DFT results

r2SCAN meta-GGA run on RuTi (Pm-3m), Sn migration by the vacancy mechanism, on Ti's site, paired with a vacancy of Ti finished: tin Bader net charge in the minimum-energy state = 0.35 e, m_Sn, lowest-energy state = 0 μ_B, defect relaxation volume in the ground state = -1.8 Å3, nearest tin-ruthenium separation in the lowest-energy state = 2.68 angstrom, nearest tin-titanium separation in the lowest-energy state = 3.05 angstrom
r2SCAN meta-GGA run on MoN (Pnma), Sn-for-N substitution (SnN) finished: Sn Bader charge = -0.14 e, magnetic moment on the Sn atom = 0 μ_B, Ω_rel = 19.6 Å3, d_min(Sn-Mo) = 2.44 angstrom, d_min(Sn-N) = 2.86 angstrom
r2SCAN meta-GGA run on Ru (P63/mmc), (0001) cleavage through a layer of substitutional Sn on Ru sites, 3.95 Sn per nm² or 1 per 4 primitive cells of the plane, neutral cell, cut between atomic planes 2.13 Å apart, with Sn in the crystal before cleaving (remark: r2SCAN probably overstates the clean faces' magnetism) finished: Sn Bader charge = 0.75 e, d_min(Sn-Ru) = 2.704 angstrom, length increase ΔL perpendicular to the sheet = 0.11 angstrom
r2SCAN meta-GGA run on Ti2AlN (P63/mmc), Sn on Ti's site finished: Sn Bader charge = -1.14 e, magnetic moment on the Sn atom = 0 μ_B, Ω_rel = 8.2 Å3, d_min(Sn-Al) = 2.63 angstrom, d_min(Sn-N) = 2.76 angstrom, d_min(Sn-Ti) = 3.06 angstrom